When the (010) facet of CdIn [Cmmm] (4.7 Å film) is calculated with DFT-PBE, the vacuum work function is 3.96 eV.
We ran DFT-PBE on the (100) facet of TaMo [Cmmm] (11.2 Å film) and found that its vacuum work function is 3.90 eV.
We ran DFT-PBEsol on the (001) facet of Au2AgSn [Cmcm] (4.9 Å film) and found that its vacuum work function is 4.61 eV.
When the (100) facet of NaAu2CdGe2 [Imm2] (4.3 Å film) is calculated with DFT-PBE, the vacuum work function is 3.38 eV.